Calculated properties

According to vdW-DF-cx, Ti3Zr2C2N3 (C2/m) has an electronic density of states near the Fermi level (within about 0.2 eV) of 0.332 states/eV per atom.